Computed values

With MACE-MPA-0 (machine-learned potential), we obtain for Y2NiN2 (space group I4/mmm) (remark: without LO-TO splitting) a top zone-centre optical mode of 511 1/cm.